Mo(NH$_{3}$)(PF$_{3}$)_ads → Mo(PF$_{3}$)_ads + NH$_{3}$_ads on Mo$_{2}$N(001) (β phase, Mo/N surface termination) by harmonic transition-state theory on r²SCAN+rVV10//rev-vdW-DF2 (remark: the same calculation in rev-vdW-DF2 missed its lab check on barriers; the program warned about an electronic state) => log10 of the site-normalized backward rate constant in s⁻¹ at unit coverages, 300 °C 5.7
H diffusion along the coincidence interface of Mo(001) with TiN(001), 8:9 supercell match, relative rotation 45°, with the strain (-0.7% and -0.7%) applied to TiN by DFT-r2SCAN (remark: this method missed its lab check; an idealized interface) => ΔE$_{sub}$ of H relative to the most stable H state there 0.27 eV, relative stability of the H interstitial (energy above the lowest-energy H state there) 0.00 eV
Si–O bond cleavage in Si(OH)$_{3}$-OH by H$_{3}$PO$_{4}$ with H$_{3}$O⁺ in aqueous solution, associative mechanism, 3 additional explicit waters, preformed etchant complex at 1 mol/L by ωB97M-V/C-PCM//B3LYP-D4 (remark: this method missed its lab check) => effective activation Gibbs energy at 25 °C (maximum rise above the lowest preceding minimum, reactants included) 60.2 kJ mol⁻¹, per-bond log10 TST rate (rate in s⁻¹) for 1 M preassociated etchant at T = 25 °C 2.2
Ti$_{2}$AlN in P6$_{3}$/mmc, Au-for-Al substitution (AuAl) by PBEsol on r²SCAN geometries (remark: not checked against measurements) => solution energy of Au relative to bulk Au and bulk Al 0.01 eV